Computed values

At the HSE06 on r2SCAN geometries level, Ta-substituted InGaZnO4 (R3m, 25% of the In sublattice, 3.1×10²¹ cm⁻³) (crystal with Ga and Zn in separate layers, periodic array of neutral dopants, at the undoped r2SCAN lattice, no spin-orbit coupling) (remark: this method missed its lab check) shows an optical effective mass along c (undoped host with as many electrons in rigid bands) of 1.05 m_e and an optical effective mass perpendicular to c (undoped host with as many electrons in rigid bands) of 0.532 m_e. At the HSE06 on r2SCAN+rVV10 geometries level, the polar Pca2₁ phase of HfO2 with 12.5 cat.% Lu and 12.5 cat.% Ta (stress-free, one quasi-random Hf24Lu4Ta4O64 cell, uniform polarization reversal with oxygen crossing the cation planes, through Pbcm) (remark: not checked against measurements) shows a switching barrier of 185.0 meV per formula unit. At the r2SCAN with semicore states level, a Ga atom (bonded to 5 O at 1.90 to 2.02 Å) in amorphous InGaZnO4 quenched at 3 K/ps (defect-free, quenched sample 3) (remark: such values missed their lab check; a learned potential made the glass) shows a quadrupole coupling C_Q of ⁷¹Ga of -18.1 MHz. According to PBE0-D3(BJ)//ωB97X-D3(BJ), the gas-phase EI fragmentation Mo(CF3)Cl5 + e⁻ → [Mo(CF3)Cl4]⁺ (rearrangement ion) + Cl + 2e⁻ (remark: not checked against measurements) has a thermochemical threshold energy at 0 K of 9.72 eV. According to optB88-vdW//rev-vdW-DF2, NH on Rh(211) (1.07 nm² cell) has a mean formation energy per adsorbate (0.9 per nm², against NH3(g) and H2(g)) of -0.23 eV, a mean formation energy per adsorbate (3.7 per nm², against NH3(g) and H2(g)) of -0.17 eV, a mean formation energy per adsorbate (5.6 per nm², against NH3(g) and H2(g)) of -0.09 eV, a mean formation energy per adsorbate (7.5 per nm², against NH3(g) and H2(g)) of 0.06 eV, a mean formation energy per adsorbate (9.4 per nm², against NH3(g) and H2(g)) of 0.19 eV and a mean formation energy per adsorbate (11.2 per nm², against NH3(g) and H2(g)) of 0.33 eV. According to scalar-relativistic LDA, an isolated Cu⁰–Pt⁰ atom pair (lowest electronic state found, relative to the separate atoms) (remark: not checked against measurements; lacks spin-orbit coupling, which matters here) has an interaction energy (1 Å apart) of 159.8 eV, an interaction energy (1.1 Å apart) of 97.88 eV, an interaction energy (1.2 Å apart) of 59.84 eV, an interaction energy (1.3 Å apart) of 36.10 eV, an interaction energy (1.4 Å apart) of 21.06 eV and an interaction energy (1.5 Å apart) of 11.46 eV. At the LC-ωPBE-D3(BJ)/SMD//B3LYP-D4 level, the aqueous cleavage of the Si-O bond of SiF3-OSi(OH)3 (a cluster model of SiO2) by NH3 (3 further explicit waters, etchant at 1 mol/L, associative path) (remark: this method missed its lab check) shows a Gibbs energy of the fourth intermediate relative to the separated reactants (adduct, 25 °C) of 1.8 kJ/mol, a Gibbs energy of the fifth transition state relative to the separated reactants (Si-O breaks, 25 °C) of 17.3 kJ/mol and a Gibbs energy of the product complex relative to the separated reactants (25 °C) of -2.6 kJ/mol. According to r2SCAN+rVV10, CH4 adsorbed on bare Co(0001) (coverage 1.19 per nm², intact) (remark: this method missed its lab check) has an adsorption energy (negative if bound) of -0.16 eV. At the DFT-r2SCAN level, an excess nitrogen atom in a-Ta2N (mean over cells, most stable site half filled in equilibrium with ideal N2 gas) (remark: not checked against measurements; a learned potential made the glass) shows a log10 of the gas pressure in bar (25 °C) of -73.5, a log10 of the gas pressure in bar (100 °C) of -56.9 and a log10 of the gas pressure in bar (400 °C) of -27.4. At the DFT-HSE06 level, a substitutional Fe impurity at the Zr site (FeZr) in monoclinic ZrO2 (charge 0, spin 2, about C1 symmetry, nucleus: O with 1 Fe at 2.02 Å and 3 Zr at 2.19 to 2.54 Å, 2.02 Å from the atom with the most spin) (remark: the ground state is unsure) shows an isotropic ¹⁷O hyperfine coupling a of -4.87 MHz, an axial ¹⁷O hyperfine coupling b (A∥ = a + 2b) of 1.78 MHz, a quadrupole coupling eQVzz/h of ¹⁷O of -4.32 MHz, a field-gradient asymmetry η of 0.16, a net spin on the atom (in its Voronoi cell) of 0.008 electrons and a net s spin on the atom (in its PAW sphere) of 0.002 electrons. According to DFT-r2SCAN, an O2 molecule at an interstitial site in amorphous InGaZnO with an In:Ga:Zn ratio of 1:1:2 (at a site beside a void where it rests at charge 0 as a triplet O2 molecule, with O bonded to no metal, and O bonded to Zn at 2.46 Å, Fermi level at the conduction band minimum, against O2 gas) (remark: a learned potential made the glass; not checked against measurements, and a related check on crystals missed; without dispersion; one site in one model) has a formation energy (charge 0) of 0.32 eV, a formation energy (charge -1) of 0.18 eV and a formation energy (charge -2) of -0.03 eV. According to ωB97M-V/SMD//B3LYP-D4, the wet-etch step in which aqueous H3O⁺ breaks the Si-F bond of SiH(SiH3)2-F (a model cluster for silicon previously etched with a halogen) by acid hydrolysis (3 further explicit waters, etchant at 1 mol/L, associative path) (remark: this method missed its lab check; probably too high, as the hydronium must stay beside the bond) has an electronic energy of the reactant complex relative to the separated reactants of -22.2 kJ/mol, an electronic energy of the intermediate relative to the separated reactants (adduct) of -2.0 kJ/mol, an electronic energy of the second transition state relative to the separated reactants (Si-F breaks and 2 H transfers) of 24.5 kJ/mol and an electronic energy of the product complex relative to the separated reactants of 7.7 kJ/mol. At the LAK on r2SCAN geometries level, an O atom (bonded to 3 In; 2.73 Å from the defect) at interstitial H (charge -1; as H on metal; nearest metals In at 1.8 Å, In at 2.0 Å, In at 3.1 Å, In at 3.4 Å and In at 3.4 Å) in amorphous In2O3 (a-In2O3) (remark: such values missed their lab check; a learned potential made the glass; usually not the lowest form at this charge; includes a lasting rearrangement of the glass) shows a quadrupole coupling C_Q of ¹⁷O of 5.55 MHz. According to r2SCAN ΔSCF on r2SCAN+rVV10 geometries, a Sn atom (in C6H18N3Sn; bonded to 3 N, and to N of the surface) of the adsorbed product of the step N-H* + Sn(NMe2)4 → N-Sn(NMe2)3* + HNMe2 on β-Si3N4(0001) (6.0 NH2/nm², 6.0 NH/nm²) (coverage 0.67 per nm²) (remark: not checked against measurements; the product may have lower forms) has a core-level Sn 3d5/2 binding-energy shift (relative to Sn bonded to 4 N in gaseous Sn(NMe2)4) of -0.86 eV, an initial-state part of the Sn 3d5/2 shift (relative to Sn bonded to 4 N in gaseous Sn(NMe2)4) of -0.04 eV and a final-state (screening) part of the Sn 3d5/2 shift (relative to Sn bonded to 4 N in gaseous Sn(NMe2)4) of -0.82 eV. According to HISS, S on Si's site in 4H-SiC (space group P63mc) (on the quasi-cubic site of Si, net spin 1 μB at charge -1 and 0 μB at charge -2) (remark: such values missed their lab check) has a relaxation energy (charge -1, from the geometry of charge -2) of 0.50 eV, a Huang Rhys factor (charge -1, from the geometry of charge -2) of 8.1, an effective phonon energy (charge -1, along the -1/-2 configuration coordinate) of 57 meV, a relaxation energy (charge -2, from the geometry of charge -1) of 0.47 eV, a Huang Rhys factor (charge -2, from the geometry of charge -1) of 7.4 and an effective phonon energy (charge -2, along the -1/-2 configuration coordinate) of 58 meV. At the r2SCAN+rVV10 level, a C atom (bonded to 3 H and Si; one of 3 alike) of intact adsorbed SiHMe3 on clean C54-TiSi2(001) slab (coverage 0.64 per nm²) (remark: the thin slab distorts; the surface is metastable, as it has a lower form; at best metastable, as a reacted form is lower) shows a bond length C-H of 1.09 Å, a bond length C-Si of 1.86 Å and a height above the adsorbate-free surface's top heavy atom of 3.7 Å. At the RPBE level, CrB-type ScSi (remark: not checked against measurements) shows an electron-phonon coupling constant λ of 0.231, a transport electron-phonon coupling constant λ_tr (along a) of 0.251, a transport electron-phonon coupling constant λ_tr (along b) of 0.236, a transport electron-phonon coupling constant λ_tr (along c) of 0.272 and a logarithmic average phonon energy ω_log of 26.9 meV. According to DD-r2SCAN, the complex formed by a vacancy on the Ga sublattice and F in an interstitial position (V(Ga)–F(i)) in α-GaN (in its lowest form at each charge) (remark: not checked against measurements) has a lowest principal value of the elastic dipole (positive if it expands the crystal) (charge -2, Fermi level at the valence band top) of 8.1 eV, a middle principal value of the elastic dipole (positive if it expands the crystal) (charge -2, Fermi level at the valence band top) of 10.0 eV and a highest principal value of the elastic dipole (positive if it expands the crystal) (charge -2, Fermi level at the valence band top) of 14.1 eV. According to r2SCAN+rVV10//rev-vdW-DF2, Ni(Me-amd)2 adsorbed on Ni/Si-terminated NiSi(111) precovered with 2.6 Si per nm² (1.54 nm² cell, Me-amd: N,N'-dimethylacetamidinate) (remark: the same calculation in rev-vdW-DF2 missed its lab check on clean surfaces; the surface itself rearranges) has an adsorption energy (negative if bound) of -3.94 eV and a change in adsorption energy from the clean surface (positive if weaker) of 1.39 eV. According to DFT-r2SCAN, Mn substituting for Cu at the (101)[010] symmetric tilt grain boundary in θ-CuAl2 (4.34 solute atoms per nm²) (remark: a lower structure of the clean boundary exists; the solute's site lies off the boundary plane; the functionals differ on the solute's moment) has a magnetic moment of the Mn solute of 2.55 μB. At the r2SCAN+rVV10 level, a two-dimensional α-type In2Se3 monolayer (at -1% biaxial strain, uniform polarization reversal at fixed lattice, starting with the fourfold metal below and sixfold above, s is the path length over all atoms) (remark: not checked against measurements) shows an electrostatic potential step at s = 1.9 Å (vacuum above minus below) of -0.61 V, an electrostatic potential step at s = 2.21 Å (vacuum above minus below) of -0.35 V and an electrostatic potential step at s = 2.53 Å (vacuum above minus below) of 0.00 V. At the RPBE//rev-vdW-DF2 level, C14 TiZn2 (space group P63/mmc) (remark: not checked against measurements) shows a harmonic enthalpy of formation at 298 K of -0.188 eV/atom. According to HSE06-D3//r2SCAN+rVV10, SiMe3Cl adsorbed on bare Si(100), with buckled dimers (p(2×2)) (coverage 0.85 per nm², intact) (remark: the same calculation in r2SCAN+rVV10 missed its lab check; at best metastable, as a reacted form is lower in r2SCAN+rVV10) has an adsorption energy (negative if bound) of -0.83 eV. According to DFT-r2SCAN, α-In2Se3-like monolayer Ga2S3 (at -4% biaxial strain, in a form with sixfold metals and the middle anion moved along a lattice vector, on the polar form's lattice) (remark: not checked against measurements) has an energy relative to the polar form of 138.89 meV per 5-atom cell. At the a collision-limit estimate on r2SCAN-D4//PBE0-D3(BJ) level, the gas-phase reaction Mg(SiMe3)2 → Mg(SiMe3) + SiMe3 (remark: not checked against measurements) shows a log10 of an upper bound on the high-pressure rate constant in s⁻¹ (200 °C) of -3.1, a log10 of an upper bound on the high-pressure rate constant in s⁻¹ (300 °C) of 0.7 and a log10 of an upper bound on the high-pressure rate constant in s⁻¹ (400 °C) of 3.4. According to RPBE + transition-state theory with r2SCAN vibrations, Pd2 Si1 (space group P-62m) (0.2 at.% excess Si) (remark: the same calculation in r2SCAN missed its lab check on diffusion in compounds; the vibrations may not be converged with the k-points; the crystal distorts easily, so it may depend on the cell; may be far off, as the crystal is nearly unstable; a lower path may exist) has a log10 of the net-transport (not tracer) diffusivity of Pd in cm²/s at 100 °C (along c) of -20.5, a log10 of the net-transport (not tracer) diffusivity of Pd in cm²/s at 300 °C (along c) of -14.4 and a log10 of the net-transport (not tracer) diffusivity of Pd in cm²/s at 400 °C (along c) of -12.7. According to CCSD(T)//ωB97X-D3(BJ), the gas-phase ion-pair formation e⁻ + SeO2(OH) → SeO2⁺ + OH⁻ + e⁻ (remark: not checked against measurements) has a thermochemical threshold energy at 0 K of 10.89 eV. At the HSE06 (partly with r2SCAN force constants) + T-matrix and Boltzmann transport level, a substitutional Na impurity at the B site (NaB) in c-BN (charge +1, 3 unpaired electrons, no free-carrier scattering) (remark: the same calculation in r2SCAN missed its lab check on dopants that give free carriers; the defect's scattering is probably a little low; leaves out scattering by the defect's spin or reorientation; from a small supercell, whose images affect the defect strongly) shows a lattice thermal conductivity at 300 K (1e17 defects/cm³) of 900 W/(m K), a lattice thermal conductivity at 300 K (1e18 defects/cm³) of 866 W/(m K), a lattice thermal conductivity at 300 K (1e19 defects/cm³) of 716 W/(m K), a lattice thermal conductivity at 300 K (1e20 defects/cm³) of 358 W/(m K) and a lattice thermal conductivity at 300 K (1e21 defects/cm³) of 100 W/(m K). According to DFT-r2SCAN, As in an interstitial position (As(i)) in w-AlN (in the lowest form on its migration path) (remark: a rival form or path lies close; not checked against measurements) has a relaxation volume (charge -1, Fermi level at the valence band top) of 24.0 Å³ and a relaxation volume (charge -1, Fermi level at the conduction band bottom) of 17.2 Å³. At the DFT-r2SCAN level, F-substituted InGaZnO4 (R3m, 2.78% of the O sublattice, 1.4×10²¹ cm⁻³) (crystal with Ga and Zn in separate layers, periodic array of neutral dopants, site beside 1 Ga and 3 Zn, at the undoped r2SCAN lattice, site symmetry m) (remark: not checked against measurements; another form is close in energy, and other methods may prefer it) shows a mean linear lattice strain if the cell were freed of 0.306 %, a lattice strain along c if the cell were freed of 0.555 %, a lattice strain perpendicular to c if the cell were freed of 0.181 %, a linear lattice strain per dopant density of 2.24 Å³ and a theoretical change in the band gap from the dopants' lattice strain alone of -0.042 eV. At the rev-vdW-DF2 level, a 5-layer stack of WSe2 in AbA BcB CbC BcB AbA stacking (sites lettered from the bottom, anions in capitals) (remark: not checked against measurements) shows a lattice constant (fixed at the lone layer's) of 3.299 Å, an interlayer binding energy (per interface) of 22.79 meV/Å², an electrostatic potential step (vacuum above minus below) of 0.0 mV and an out-of-plane 2D polarization (positive upward) of 0.000 pC/m. According to DFT-HSE06, the complex formed by a lattice vacancy and O in an interstitial position (V(Ge)–O(i)) in diamond-cubic Ge (space group Fd-3m) (at the measured lattice, charge -1, spin 1/2, about Cs symmetry) (remark: probably depends on the cell's size; sensitive to the k-mesh) has a net spin on all the Ge atoms of 0.97 electrons and a net spin on all the O atoms of 0.03 electrons.